| formula | system | theory | dTS(C–H) of the bond cleaved in the reaction [angstrom] | minimum possible magnitude of the transition state's imaginary frequency [1/cm] | ZPE correction to the transition-state energy, relative to the separated reactants [eV] |
|---|---|---|---|---|---|
| Mo(110) (clean surface) | reaction HCOOH → CHO2* + H* (by C-H scission), 1.12 nm² cell | r2SCAN+rVV10 | 1.41 | 548 | -0.14 |